DFT results

An O atom (bonded to 1 In and 2 Ga; to 2 In and 2 Ga without the defect; 3.28 Å from the defect) at an O vacancy (charge 0; the missing O was bonded to 1 In, 1 Ga and 2 Zn; nearest metals Ga at 1.3 Å, Zn at 1.8 Å, Zn at 1.9 Å, In at 2.4 Å and In at 3.3 Å) in amorphous mixed oxide of indium, gallium and zinc in the atomic proportions 2:3:1 was studied in r2SCAN meta-GGA (remark: not checked against measurements; a learned potential made the glass; with the core hole its sign may differ), where its initial-state O 1s binding-energy shift (relative to its element's mean in the defect-free film) equals 0.41 eV and its initial-state O 1s binding-energy shift (relative to the same atom without the defect) equals -0.36 eV. Within r2SCAN meta-GGA, an O atom (neighbours In at 2.11 Å (which has 5 O), Ga at 2.14 Å (5 O), In at 2.18 Å (6 O), In at 2.19 Å (5 O)) in amorphous In-Ga mixed oxide with a molar In-to-Ga ratio of 1:2 (pristine structure from quench run 5) (remark: not checked against measurements; a learned potential made the glass) is found to have an initial-state O 1s binding-energy shift (relative to its element's mean in the defect-free film) of 0.22 eV. Within r2SCAN meta-GGA, an O atom (bonded to 3 Ga; 2.44 Å from the defect) at an O vacancy (charge +2; the missing O was bonded to 1 In and 3 Ga; nearest metals Ga at 2.2 Å, Ga at 2.3 Å, Ga at 2.3 Å, In at 2.7 Å and Ga at 3.0 Å) in amorphous In-Ga mixed oxide with a molar In-to-Ga ratio of 1:1 (remark: not checked against measurements; a learned potential made the glass; without the cell's charged background, about 0.2 eV higher per unit of positive charge; with the core hole its sign may differ) is found to have an initial-state O 1s binding-energy shift (relative to its element's mean in the defect-free film) of 0.51 eV and an initial-state O 1s binding-energy shift (relative to the same atom without the defect) of 0.54 eV. An O atom (bonded to 1 In and 2 Zn; 2.82 Å from the defect) at interstitial H (charge +1; as a hydroxyl; nearest metals Ga at 2.4 Å, Zn at 2.5 Å, Ga at 2.8 Å, Zn at 2.9 Å and Ga at 3.1 Å) in amorphous mixed oxide of indium, gallium and zinc in the atomic proportions 3:2:1 was studied in r2SCAN meta-GGA (remark: not checked against measurements; a learned potential made the glass; without the cell's charged background, about 0.2 eV higher per unit of positive charge; with the core hole its sign may differ), where its initial-state O 1s binding-energy shift (relative to its element's mean in the defect-free film) equals -0.33 eV and its initial-state O 1s binding-energy shift (relative to the same atom without the defect) equals 0.29 eV. An O atom (bonded to 3 In and 1 Zn; 2.65 Å from the defect) at an O vacancy holding one H (charge -1; as H on metal; the missing O was bonded to 3 In and 1 Zn; nearest metals In at 2.1 Å, In at 2.1 Å, Zn at 2.2 Å, In at 2.6 Å and Zn at 3.7 Å) in amorphous In-Ga-Zn oxide (In:Ga:Zn = 10:1:1) was studied in r2SCAN meta-GGA (remark: not checked against measurements; a learned potential made the glass; it may ionize in a larger cell; metals trap two of the electrons, and in HSE06 such forms are almost never as stable as charge +1; without the cell's charged background, about 0.2 eV higher per unit of positive charge; with the core hole its sign may differ), where its initial-state O 1s binding-energy shift (relative to its element's mean in the defect-free film) equals 0.11 eV and its initial-state O 1s binding-energy shift (relative to the same atom without the defect) equals -0.39 eV. Within r2SCAN meta-GGA, an O atom (bonded to 3 In and 1 Ga; 3.00 Å from the defect) at an O vacancy with one H 2.6 Å away (charge -1; as H on metal; the missing O was bonded to 3 In; the metals nearest to the vacant site are In at 1.6 Å, In at 2.2 Å, In at 2.5 Å, In at 2.8 Å and Ga at 3.0 Å) in amorphous In-Ga oxide (In:Ga = 3:1) (remark: not checked against measurements; a learned potential made the glass; it may ionize in a larger cell; metals trap two of the electrons, and in HSE06 such forms are almost never as stable as charge +1; without the cell's charged background, about 0.2 eV higher per unit of positive charge; with the core hole its sign may differ) is found to have an initial-state O 1s binding-energy shift (relative to its element's mean in the defect-free film) of 0.02 eV and an initial-state O 1s binding-energy shift (relative to the same atom without the defect) of 0.13 eV. Within r2SCAN meta-GGA, an O atom (of a hydroxyl; neighbours Zn at 1.99 Å (which has 3 O), In at 2.17 Å (6 O), In at 2.30 Å (6 O); H at 1.025 Å; 1.03 Å from the defect) at interstitial H (charge -1; as a hydroxyl; nearest metals Zn at 2.3 Å, Zn at 2.5 Å, In at 2.6 Å, In at 2.6 Å and In at 2.8 Å) in amorphous In-Zn mixed oxide with a molar In-to-Zn ratio of 1:2 (remark: not checked against measurements; a learned potential made the glass; it may ionize in a larger cell; metals trap two of the electrons, and in HSE06 such forms are almost never as stable as charge +1; includes a lasting rearrangement of the glass; without the cell's charged background, about 0.2 eV higher per unit of positive charge; with the core hole its sign may differ) is found to have an initial-state O 1s binding-energy shift (relative to its element's mean in the defect-free film) of 0.62 eV and an initial-state O 1s binding-energy shift (relative to the same atom without the defect) of 1.68 eV. Within r2SCAN meta-GGA, an O atom (bonded to 1 In, 1 Ga and 2 Zn; to 1 In, 1 Ga and 1 Zn without the defect; 2.80 Å from the defect) at interstitial H (charge +1; as a hydroxyl; nearest metals Zn at 2.4 Å, Zn at 2.4 Å, Zn at 2.5 Å, In at 2.7 Å and Zn at 2.8 Å) in amorphous mixed oxide of indium, gallium and zinc in the atomic proportions 1:1:2 (remark: not checked against measurements; a learned potential made the glass; includes a lasting rearrangement of the glass; without the cell's charged background, about 0.2 eV higher per unit of positive charge; with the core hole its sign may differ) is found to have an initial-state O 1s binding-energy shift (relative to its element's mean in the defect-free film) of 0.45 eV and an initial-state O 1s binding-energy shift (relative to the same atom without the defect) of 0.63 eV. Within r2SCAN meta-GGA, an O atom (bonded to 1 In and 2 Ga; 3.41 Å from the defect) at interstitial H (charge -1; as H on metal; nearest metals Zn at 1.6 Å, Zn at 1.8 Å, Zn at 3.0 Å, Zn at 3.6 Å and Ga at 3.7 Å) in amorphous mixed oxide of indium, gallium and zinc in the atomic proportions 3:1:2 (remark: not checked against measurements; a learned potential made the glass; usually not the lowest form at this charge; includes a lasting rearrangement of the glass; without the cell's charged background, about 0.2 eV higher per unit of positive charge; with the core hole its sign may differ) is found to have an initial-state O 1s binding-energy shift (relative to its element's mean in the defect-free film) of 0.12 eV and an initial-state O 1s binding-energy shift (relative to the same atom without the defect) of 0.00 eV. Within r2SCAN meta-GGA, an O atom (bonded to 2 Ga and 1 Zn; 3.68 Å from the defect) at an O vacancy (charge +2; the missing O was bonded to 2 Ga and 1 Zn; nearest metals Ga at 1.9 Å, Zn at 2.0 Å, Ga at 2.7 Å, Ga at 3.3 Å and Zn at 3.4 Å) in amorphous Ga-Zn mixed oxide with a molar Ga-to-Zn ratio of 1:1 (remark: not checked against measurements; a learned potential made the glass; without the cell's charged background, about 0.2 eV higher per unit of positive charge; with the core hole its sign may differ) is found to have an initial-state O 1s binding-energy shift (relative to its element's mean in the defect-free film) of -0.22 eV and an initial-state O 1s binding-energy shift (relative to the same atom without the defect) of -0.29 eV. An O atom (bonded to 1 In, 1 Ga and 2 Zn; 3.12 Å from the defect) at two interstitial H from a split H2 (charge 0; as one H on metal and a hydroxyl; the metals nearest to either H are Zn at 1.6 Å, Ga at 2.4 Å, Zn at 2.5 Å, Ga at 2.6 Å and Zn at 2.7 Å) in amorphous InGaZnO4 of low density (5.53 g/cm³) was studied in r2SCAN meta-GGA (remark: not checked against measurements; a learned potential made the glass; with the core hole its sign may differ), where its initial-state O 1s binding-energy shift (relative to its element's mean in the defect-free film) equals -0.18 eV and its initial-state O 1s binding-energy shift (relative to the same atom without the defect) equals -0.38 eV. Within r2SCAN meta-GGA, an O atom (bonded to 3 In and 1 Ga; 2.68 Å from the defect) at an O vacancy holding one H (charge +1; as H on metal; the missing O was bonded to 2 In and 1 Ga; nearest metals In at 2.0 Å, Ga at 2.0 Å, In at 2.1 Å, Ga at 3.2 Å and Zn at 3.6 Å) in amorphous mixed oxide of indium, gallium and zinc in the atomic proportions 2:1:2 (remark: not checked against measurements; a learned potential made the glass; includes a lasting rearrangement of the glass; without the cell's charged background, about 0.2 eV higher per unit of positive charge; with the core hole its sign may differ) is found to have an initial-state O 1s binding-energy shift (relative to its element's mean in the defect-free film) of -0.14 eV and an initial-state O 1s binding-energy shift (relative to the same atom without the defect) of -0.01 eV. Within r2SCAN meta-GGA, an O atom (bonded to 3 Ga; 1.69 Å from the defect) at interstitial H (charge -1; as a hydroxyl; nearest metals Ga at 2.4 Å, Ga at 2.5 Å, Ga at 2.7 Å, Ga at 2.7 Å and Ga at 2.8 Å) in amorphous Ga2O3 (remark: not checked against measurements; a learned potential made the glass; metals trap two of the electrons; without the cell's charged background, about 0.2 eV higher per unit of positive charge; with the core hole its sign may differ) is found to have an initial-state O 1s binding-energy shift (relative to its element's mean in the defect-free film) of 0.21 eV and an initial-state O 1s binding-energy shift (relative to the same atom without the defect) of 0.24 eV. Within r2SCAN meta-GGA, an O atom (bonded to 3 In and 1 Ga; to 2 In and 1 Ga without the defect; 3.56 Å from the defect) at interstitial H (charge -1; as a hydroxyl; nearest metals Ga at 2.5 Å, In at 2.7 Å, In at 2.8 Å, In at 3.0 Å and In at 3.1 Å) in amorphous In-Ga mixed oxide with a molar In-to-Ga ratio of 2:1 (remark: not checked against measurements; a learned potential made the glass; it may ionize in a larger cell; metals trap two of the electrons, and in HSE06 such forms are almost never as stable as charge +1; includes a lasting rearrangement of the glass; without the cell's charged background, about 0.2 eV higher per unit of positive charge; with the core hole its sign may differ) is found to have an initial-state O 1s binding-energy shift (relative to its element's mean in the defect-free film) of 0.17 eV and an initial-state O 1s binding-energy shift (relative to the same atom without the defect) of 0.12 eV. Within r2SCAN meta-GGA, an O atom (of a hydroxyl; neighbours Zn at 2.01 Å (which has 4 O), In at 2.16 Å (5 O); H at 0.966 Å; 0.97 Å from the defect) at interstitial H (charge -1; as a hydroxyl; nearest metals Zn at 2.7 Å, In at 2.7 Å, In at 3.1 Å, Zn at 3.2 Å and Ga at 3.3 Å) in amorphous In-Ga-Zn oxide (In:Ga:Zn = 1:4:1) (remark: not checked against measurements; a learned potential made the glass; metals trap two of the electrons, and in HSE06 such forms are almost never as stable as charge +1; without the cell's charged background, about 0.2 eV higher per unit of positive charge; with the core hole its sign may differ) is found to have an initial-state O 1s binding-energy shift (relative to its element's mean in the defect-free film) of 0.04 eV and an initial-state O 1s binding-energy shift (relative to the same atom without the defect) of 0.74 eV. Within r2SCAN meta-GGA, an O atom (bonded to 2 In, 1 Ga and 1 Zn; to 1 In, 1 Ga and 1 Zn without the defect; 3.60 Å from the defect) at an O vacancy holding one H (charge -1; as H on metal; the missing O was bonded to 2 In and 2 Zn; nearest metals Zn at 1.7 Å, Zn at 2.0 Å, In at 2.3 Å, In at 2.4 Å and Ga at 3.5 Å) in amorphous mixed oxide of indium, gallium and zinc in the atomic proportions 5:1:3 (remark: not checked against measurements; a learned potential made the glass; it may ionize in a larger cell; metals trap two of the electrons, and in HSE06 such forms are almost never as stable as charge +1; without the cell's charged background, about 0.2 eV higher per unit of positive charge; with the core hole its sign may differ) is found to have an initial-state O 1s binding-energy shift (relative to its element's mean in the defect-free film) of 0.32 eV and an initial-state O 1s binding-energy shift (relative to the same atom without the defect) of -0.16 eV. An O atom (bonded to 2 In and 2 Zn; 2.41 Å from the defect) at an O vacancy (charge +2; the missing O was bonded to 2 In and 1 Zn; nearest metals Zn at 2.1 Å, In at 2.4 Å, In at 2.8 Å, Zn at 3.1 Å and Zn at 3.1 Å) in amorphous mixed oxide of indium, gallium and zinc in the atomic proportions 2:1:3 was studied in r2SCAN meta-GGA (remark: not checked against measurements; a learned potential made the glass; includes a lasting rearrangement of the glass; without the cell's charged background, about 0.2 eV higher per unit of positive charge; with the core hole its sign may differ), where its initial-state O 1s binding-energy shift (relative to its element's mean in the defect-free film) equals -0.02 eV and its initial-state O 1s binding-energy shift (relative to the same atom without the defect) equals 0.20 eV. An O atom (bonded to 2 In and 2 Zn; 3.05 Å from the defect) at interstitial H (charge -1; as H on metal; nearest metals Zn at 1.7 Å, Zn at 1.7 Å, Zn at 2.1 Å, In at 3.4 Å and Zn at 3.5 Å) in amorphous In-Zn mixed oxide with a molar In-to-Zn ratio of 1:1 was studied in r2SCAN meta-GGA (remark: not checked against measurements; a learned potential made the glass; usually not the lowest form at this charge; includes a lasting rearrangement of the glass; without the cell's charged background, about 0.2 eV higher per unit of positive charge; with the core hole its sign may differ), where its initial-state O 1s binding-energy shift (relative to its element's mean in the defect-free film) equals 0.09 eV and its initial-state O 1s binding-energy shift (relative to the same atom without the defect) equals -0.17 eV. Within r2SCAN meta-GGA, an O atom (bonded to 4 In; 2.59 Å from the defect) at interstitial H (charge -1; as a hydroxyl; nearest metals In at 2.5 Å, In at 2.6 Å, In at 2.7 Å, In at 2.9 Å and In at 3.0 Å) in amorphous In2O3 (remark: not checked against measurements; a learned potential made the glass; it may ionize in a larger cell; metals trap two of the electrons, and in HSE06 such forms are almost never as stable as charge +1; without the cell's charged background, about 0.2 eV higher per unit of positive charge; with the core hole its sign may differ) is found to have an initial-state O 1s binding-energy shift (relative to its element's mean in the defect-free film) of -0.31 eV and an initial-state O 1s binding-energy shift (relative to the same atom without the defect) of -0.05 eV. Within r2SCAN meta-GGA, an O atom (bonded to 2 Ga and 1 Zn; 2.94 Å from the defect) at interstitial H (charge +1; as a hydroxyl; nearest metals Ga at 2.4 Å, Ga at 2.6 Å, Ga at 2.8 Å, In at 3.1 Å and Zn at 3.1 Å) in amorphous mixed oxide of indium, gallium and zinc in the atomic proportions 2:1:1 (remark: not checked against measurements; a learned potential made the glass; without the cell's charged background, about 0.2 eV higher per unit of positive charge; with the core hole its sign may differ) is found to have an initial-state O 1s binding-energy shift (relative to its element's mean in the defect-free film) of -0.27 eV and an initial-state O 1s binding-energy shift (relative to the same atom without the defect) of 0.07 eV. Within r2SCAN meta-GGA, an O atom (bonded to 3 In; 3.37 Å from the defect) at an O vacancy (charge +2; the missing O was bonded to 3 In; nearest metals In at 2.3 Å, In at 2.5 Å, In at 2.8 Å, In at 3.2 Å and In at 3.2 Å) in amorphous In-Zn oxide (In:Zn = 5:1) (remark: not checked against measurements; a learned potential made the glass; without the cell's charged background, about 0.2 eV higher per unit of positive charge; with the core hole its sign may differ) is found to have an initial-state O 1s binding-energy shift (relative to its element's mean in the defect-free film) of 0.63 eV and an initial-state O 1s binding-energy shift (relative to the same atom without the defect) of 0.24 eV. Within r2SCAN meta-GGA, an O atom (bonded to 2 In and 2 Zn; 3.48 Å from the defect) at interstitial H (charge -1; as a hydroxyl; nearest metals Zn at 2.4 Å, Zn at 2.4 Å, Zn at 2.4 Å, Ga at 2.6 Å and In at 2.7 Å) in amorphous mixed oxide of indium, gallium and zinc in the atomic proportions 5:1:6 (remark: not checked against measurements; a learned potential made the glass; it may ionize in a larger cell; metals trap two of the electrons, and in HSE06 such forms are almost never as stable as charge +1; includes a lasting rearrangement of the glass; without the cell's charged background, about 0.2 eV higher per unit of positive charge; with the core hole its sign may differ) is found to have an initial-state O 1s binding-energy shift (relative to its element's mean in the defect-free film) of 0.23 eV and an initial-state O 1s binding-energy shift (relative to the same atom without the defect) of 0.08 eV. Within r2SCAN meta-GGA, an O atom (bonded to 1 In, 1 Ga and 1 Zn; 3.16 Å from the defect) at interstitial H (charge -1; as H on metal; nearest metals Zn at 1.6 Å, Zn at 1.8 Å, Zn at 2.9 Å, In at 3.3 Å and Ga at 3.5 Å) in amorphous In-Ga-Zn oxide (In:Ga:Zn = 1:2:1) (remark: not checked against measurements; a learned potential made the glass; usually not the lowest form at this charge; includes a lasting rearrangement of the glass; without the cell's charged background, about 0.2 eV higher per unit of positive charge; with the core hole its sign may differ) is found to have an initial-state O 1s binding-energy shift (relative to its element's mean in the defect-free film) of -0.57 eV and an initial-state O 1s binding-energy shift (relative to the same atom without the defect) of 0.05 eV. An O atom (bonded to 1 Ga and 3 Zn; 3.66 Å from the defect) at interstitial H (charge -1; as a hydroxyl; nearest metals Zn at 2.5 Å, Zn at 2.5 Å, Zn at 2.8 Å, Zn at 2.9 Å and Ga at 3.0 Å) in amorphous Ga-Zn oxide (Ga:Zn = 1:5) was studied in r2SCAN meta-GGA (remark: not checked against measurements; a learned potential made the glass; metals trap two of the electrons, and in HSE06 such forms are almost never as stable as charge +1; includes a lasting rearrangement of the glass; without the cell's charged background, about 0.2 eV higher per unit of positive charge; with the core hole its sign may differ), where its initial-state O 1s binding-energy shift (relative to its element's mean in the defect-free film) equals 0.58 eV and its initial-state O 1s binding-energy shift (relative to the same atom without the defect) equals 0.10 eV. An O atom (bonded to 1 In and 2 Ga; 3.55 Å from the defect) at interstitial H (charge +1; as a hydroxyl; nearest metals Zn at 2.2 Å, Zn at 2.4 Å, In at 2.6 Å, Zn at 2.6 Å and Ga at 2.9 Å) in amorphous mixed oxide of indium, gallium and zinc in the atomic proportions 1:3:2 was studied in r2SCAN meta-GGA (remark: not checked against measurements; a learned potential made the glass; without the cell's charged background, about 0.2 eV higher per unit of positive charge; with the core hole its sign may differ), where its initial-state O 1s binding-energy shift (relative to its element's mean in the defect-free film) equals 0.15 eV and its initial-state O 1s binding-energy shift (relative to the same atom without the defect) equals -0.16 eV. An O atom (bonded to 2 Ga and 1 Zn; 2.61 Å from the defect) at an O vacancy holding two H (charge +2; as one H on metal and a hydroxyl; the missing O was bonded to 2 Ga and 2 Zn; nearest metals Ga at 1.7 Å, Ga at 2.3 Å, Zn at 2.4 Å, Zn at 2.5 Å and Ga at 3.5 Å) in amorphous Ga-Zn mixed oxide with a molar Ga-to-Zn ratio of 2:1 was studied in r2SCAN meta-GGA (remark: not checked against measurements; a learned potential made the glass; without the cell's charged background, about 0.2 eV higher per unit of positive charge; with the core hole its sign may differ), where its initial-state O 1s binding-energy shift (relative to its element's mean in the defect-free film) equals 0.51 eV and its initial-state O 1s binding-energy shift (relative to the same atom without the defect) equals 0.26 eV. An O atom (bonded to 1 In, 1 Ga and 2 Zn; 2.36 Å from the defect) at interstitial H (charge -1; as H on metal; nearest metals Zn at 1.6 Å, Zn at 1.9 Å, Zn at 2.7 Å, Ga at 2.9 Å and Zn at 3.3 Å) in amorphous mixed oxide of indium, gallium and zinc in the atomic proportions 1:3:6 was studied in r2SCAN meta-GGA (remark: not checked against measurements; a learned potential made the glass; usually not the lowest form at this charge; includes a lasting rearrangement of the glass; without the cell's charged background, about 0.2 eV higher per unit of positive charge; with the core hole its sign may differ), where its initial-state O 1s binding-energy shift (relative to its element's mean in the defect-free film) equals 0.08 eV and its initial-state O 1s binding-energy shift (relative to the same atom without the defect) equals -0.20 eV. Within r2SCAN meta-GGA, an O atom (bonded to 2 Ga and 1 Zn; to 2 Ga and 2 Zn without the defect; 3.12 Å from the defect) at interstitial H (charge -1; as H on metal; nearest metals Ga at 1.5 Å, Ga at 2.6 Å, Zn at 2.9 Å, Zn at 3.0 Å and Ga at 3.1 Å) in amorphous Ga-Zn mixed oxide with a molar Ga-to-Zn ratio of 1:2 (remark: not checked against measurements; a learned potential made the glass; usually not the lowest form at this charge; includes a lasting rearrangement of the glass; without the cell's charged background, about 0.2 eV higher per unit of positive charge; with the core hole its sign may differ) is found to have an initial-state O 1s binding-energy shift (relative to its element's mean in the defect-free film) of 0.03 eV and an initial-state O 1s binding-energy shift (relative to the same atom without the defect) of -0.47 eV. Within r2SCAN meta-GGA, an O atom (bonded to 4 Zn; 3.13 Å from the defect) at an O vacancy with one H 2.3 Å away (charge -1; as H on metal; the missing O was bonded to 1 In and 4 Zn; the metals nearest to the vacant site are Zn at 1.5 Å, Zn at 1.7 Å, Zn at 2.0 Å, Zn at 2.4 Å and In at 2.4 Å) in amorphous In-Zn oxide (In:Zn = 1:5) (remark: not checked against measurements; a learned potential made the glass; it may ionize in a larger cell; metals trap two of the electrons, and in HSE06 such forms are almost never as stable as charge +1; without the cell's charged background, about 0.2 eV higher per unit of positive charge; with the core hole its sign may differ) is found to have an initial-state O 1s binding-energy shift (relative to its element's mean in the defect-free film) of 0.16 eV and an initial-state O 1s binding-energy shift (relative to the same atom without the defect) of 0.06 eV. Within r2SCAN meta-GGA, an O atom (bonded to 3 Ga; 3.41 Å from the defect) at interstitial H (charge -1; as a hydroxyl; nearest metals Ga at 2.6 Å, In at 2.7 Å, Ga at 2.8 Å, Ga at 3.1 Å and Ga at 3.2 Å) in amorphous In-Ga mixed oxide with a molar In-to-Ga ratio of 1:5 (remark: not checked against measurements; a learned potential made the glass; metals trap two of the electrons, and in HSE06 such forms are almost never as stable as charge +1; includes a lasting rearrangement of the glass; without the cell's charged background, about 0.2 eV higher per unit of positive charge; with the core hole its sign may differ) is found to have an initial-state O 1s binding-energy shift (relative to its element's mean in the defect-free film) of 0.26 eV and an initial-state O 1s binding-energy shift (relative to the same atom without the defect) of -0.08 eV. An O atom (bonded to 2 In and 2 Ga; 3.02 Å from the defect) at an O vacancy with one H 4.0 Å away (charge -1; as H on metal; the missing O was bonded to 2 In and 2 Zn; the metals nearest to the vacant site are Ga at 1.6 Å, In at 1.6 Å, Zn at 2.1 Å, Ga at 3.2 Å and Zn at 3.4 Å) in amorphous mixed oxide of indium, gallium and zinc in the atomic proportions 3:1:1 was studied in r2SCAN meta-GGA (remark: not checked against measurements; a learned potential made the glass; it may ionize in a larger cell; metals trap two of the electrons, and in HSE06 such forms are almost never as stable as charge +1; without the cell's charged background, about 0.2 eV higher per unit of positive charge; with the core hole its sign may differ), where its initial-state O 1s binding-energy shift (relative to its element's mean in the defect-free film) equals 0.40 eV and its initial-state O 1s binding-energy shift (relative to the same atom without the defect) equals 0.04 eV.